Computed values

compound, space group, system, theory, E_surf [J m-2]
Ag2Al, Cm, "(010) surface, 4.4 Å film", r²SCAN, 1.14